SiH₃ on bare CoSi₂(111) terminated by a Si-Co-Si trilayer, not dissociated, surface concentration 0.91E14 cm-2 | vdW-DF2 | shortest bond from adsorbate Si to surface Co 2.30 Å